When the (100) surface of Au2Ag3Zn6 (C2/m) (12.5 Å film) is calculated with WC (remark: doubtful: it includes the strain energy of another functional's geometry), the γ_surf is 1.1 J m-2.
We ran GGA-PBEsol on the (010) surface of Sr2MgPt2Sn3 (Cm) (8.8 Å slab) and found that its γ_surf is 1.0 J m-2.
When WRu2Ni (P4/mmm) is calculated with GGA-PBEsol, the average DOS within approximately ±0.4 eV of the Fermi level is 0.709 states/eV per atom.
When a Ga substitutional on Co in CoNiB (Fdd2) (1-in-8 replacement) is calculated with r2SCAN+rVV10, the average DOS within approximately ±0.4 eV of the Fermi level is 0.655 states/eV per atom.
When the (001) surface of BaAuGa2 (Cmcm) (7.2 Å slab) is calculated with HSE, the vacuum work function is 3.0 eV.
We ran LDA on a 2D slab of ReSTe (P-1) (2 ML) and found that its electron affinity χ is 4.3 eV.
When the (10-10) surface of Ti3TaNb2Ru6 (P-3m1) (7.6 Å slab) is calculated with HSE (remark: doubtful: it includes the strain energy of another functional's geometry), the γ_surf is 2.6 J m-2.
We ran HSE12s on LaPdSn (P31m) and found that its average DOS within approximately ±0.4 eV of the Fermi level is 0.299 states/eV per atom.